HfGeN2 in R3m was studied in DFT (PBE), where its density equals 8.05 g cm⁻³, its E_hull (compound itself excluded from the hull) equals 338 meV per atom and its cohesive energy E_c equals 5.76 eV atom⁻¹.